DFT results

r2SCAN+rVV10 gives the etch step *NH + HF(g) → F (held as an anion, near the surface but with no covalent bond to it) + *NH-H (HF splitting its H-F bond) on GaN(10-10) surface with one NH2 on every surface Ga atom and one H on every surface N atom (0.99 nm² cell) a slab HOMO energy vs. vacuum before the reaction step of -5.09 eV and a lowest unoccupied orbital energy of the initial slab on the absolute vacuum scale of -2.53 eV. r2SCAN+rVV10 gives the etch step (*C)SiH3 + *Si-H → *C-*Si + SiH4(g), where the two that stay were already bonded before the step (SiH4 leaving, with a neighbour's H; once the site has reacted with 2 H2) on H-terminated 4H-SiC(0001) (one H per surface Si atom) (0.98 nm² cell) (remark: on the hexagonally stacked one of this polytype's two terraces) a slab HOMO energy vs. vacuum before the reaction step of -6.03 eV, a lowest unoccupied orbital energy of the initial slab on the absolute vacuum scale of -3.22 eV and a difference in outward supercell dipole between the transition state and the starting surface (TS minus surface) of 0.21 e Å. r2SCAN+rVV10 gives the reaction O-H* + HfCl4 → O-HfCl3* + HCl (first ligand exchange) on monoclinic HfO2(-111) bearing 2.3 terminal OH, 2.3 bridging OH and 2.3 H2O per nm² (hydroxylated) (1.31 nm² cell) a slab HOMO energy vs. vacuum before reaction of -6.56 eV and a position of the initial slab's lowest empty electronic state relative to E_vac of -1.74 eV. r2SCAN+rVV10 gives the reaction N-SiH2(SiH3)* + NH3 → N-SiH2(NH2)* + SiH4 (co-reactant's ligand exchange; following N-H* + Si3H8 → N-SiH2(SiH3)* + SiH4; the grafted Si is bonded to one NH of the surface) on β-Si3N4(0001) with 6.0 NH2 and 6.0 NH per nm² (1.50 nm² cell) a slab HOMO energy vs. vacuum before reaction of -4.61 eV, a position of the initial slab's lowest empty electronic state relative to E_vac of -0.72 eV, a transition-state shift in the cell's outward dipole with respect to the surface before the reaction step of -0.43 e Å and a Hirshfeld charge on the reacting N atom in the transition state of -0.15 e.